Calculations on the reaction MoF6 → MoF4* + F* + F* at a full inhibitor layer of butanethiol (bound by BuSH → C4H9S* + ½ H2; 5.9 per nm²), less one molecule per cell, on bare Mo(110) (1.54 nm² cell, gas at 10 Pa) with transition-state theory on rev-vdW-DF2//r²SCAN+rVV10 (remark: not checked against measurements; from a constrained structure, not a true saddle; the inhibitors move aside, over an unknown barrier; with estimated vibrations) yield a log kb (base 10, backward reaction, s⁻¹) at 400 °C of 5.8 and a log10 of the reaction probability at 400 °C of 0.0.
Calculations on the reaction [C4H9O3P]H* + MoCl5 → [C4H9O3P]MoCl4* + HCl at a full inhibitor layer of butylphosphonic acid (bound by BuPO3H2 → PC4H10O3* + H*; 2.8 per nm²) on wz-CoO(0001) with 5.7 bridging OH nm⁻², as a model of the native oxide on cobalt (surface cell area 1.40 nm², p = 10 Pa) with transition-state theory on r²SCAN+rVV10 (remark: not checked against measurements; a chelated product may be lower; an unconfirmed saddle; its electronic state is in doubt; with estimated vibrations) yield a log kb (base 10, backward reaction, s⁻¹) at 400 °C of 12.8.
With transition-state theory on rev-vdW-DF2//r²SCAN+rVV10, we obtain for the reaction Ni(dmap)2 → C10H23N2NiO2* + H* (by C-H scission; Ni(dmap)2 = bis(1-dimethylamino-2-propoxo)nickel) on bare Ru(0001) slab (surface cell area 1.57 nm², p = 10 Pa) (remark: this method missed its lab check on sticking probabilities; its electronic state is in doubt; with estimated vibrations) a log kb (base 10, backward reaction, s⁻¹) at 250 °C of 1.4 and a log10 of the reaction probability at 250 °C of 0.0.
Calculations on the reaction [C4H9S]* + GaCl3 → Cl* + [C4H9S]GaCl2 at a full inhibitor layer of butanethiol (bound by BuSH → C4H9S* + ½ H2; 5.6 per nm²), less one molecule per cell, on bare TiN(100) surface (surface cell area 1.78 nm², p = 10 Pa) with transition-state theory on optB88-vdW//r²SCAN+rVV10 (remark: not checked against measurements; from a constrained structure, not a true saddle; in the adsorbed product the ligand only bridges to the surface; the reference layer relaxed to a lower form; the top may be a constrained point on the way into the layer; with estimated vibrations) yield a log kb (base 10, backward reaction, s⁻¹) at 250 °C of 1.4.
With transition-state theory on rev-vdW-DF2//r²SCAN+rVV10, we obtain for the reaction C3H9OSi* + H2O → C3H10OSi + OH* at a full inhibitor layer of (dimethylamino)trimethylsilane (bound by SiMe3(NMe2) + H* → SiC3H9* + C2H7N; 2.5 per nm²) on non-crystalline RuO₂ skin on Ru(0001) carrying 3.8 OH groups per nm² (native oxide of ruthenium, modelled) (surface cell area 1.57 nm², p = 10 Pa) (remark: r2SCAN+rVV10 missed its lab check on layers' densities and losses; a higher saddle may lie on the way; a structure isn't fully relaxed; its electronic state is in doubt; one patch of a glass that a learned potential made) a log kb (base 10, backward reaction, s⁻¹) at 250 °C of 12.9.
Calculations on the reaction [C4H9S]* + Y(MeCp)3 → MeCp* + [C4H9S]Y(MeCp)2 (Y(MeCp)3 = tris(methylcyclopentadienyl)yttrium) at a full inhibitor layer of butanethiol (bound by BuSH + OH* → C4H9S* + H2O; 3.3 per nm²) on a-HfO₂ with an OH site density of 6.7 sites/nm² (surface cell area 1.19 nm², p = 10 Pa) with transition-state theory on HSE06-D3(BJ)//r²SCAN+rVV10 (remark: not checked against measurements; from a constrained structure, not a true saddle; in the adsorbed product the ligand only bridges to the surface; one patch of a glass that a learned potential made; with estimated vibrations) yield a log kb (base 10, backward reaction, s⁻¹) at 250 °C of 5.5.
Calculations on the reaction F* + Hf(MeCp)2Me(OMe) → OMe* + Hf(MeCp)2MeF (Hf(MeCp)2Me(OMe) = methoxo(methyl)bis(methylcyclopentadienyl)hafnium) on fluorine-functionalized amorphous SiO₂ at a coverage of 4.1 F/nm² (surface cell area 1.45 nm², p = 10 Pa) with transition-state theory on ωB97M-V//r²SCAN+rVV10 (remark: r2SCAN+rVV10 missed its lab check on sticking probabilities; a higher saddle may lie on the way; an unconfirmed saddle; from a constrained structure, not a true saddle; one patch of a glass that a learned potential made; the slab has a lower form) yield a log kb (base 10, backward reaction, s⁻¹) at 250 °C of 4.2 and a log10 of the reaction probability at 250 °C of -6.2.
Calculations on the reaction Hf(NMe2)4 → C8H23HfN4* + H* (by C-H scission, on the surface's metal atoms; Hf(NMe2)4 = tetrakis(dimethylamido)hafnium) at a full inhibitor layer of aniline (bound by aniline → C6H6N* + ½ H2; 3.9 per nm²), less one molecule per cell, on pristine cubic TaN(100), distorted (surface cell area 1.54 nm², p = 10 Pa) with transition-state theory on r²SCAN+rVV10 (remark: not checked against measurements; from a constrained structure, not a true saddle; its electronic state is in doubt; the ideal slab's distortion is peculiar to this cell; with estimated vibrations) yield a log kb (base 10, backward reaction, s⁻¹) at 250 °C of -6.9 and a log10 of the reaction probability at 250 °C of -12.3.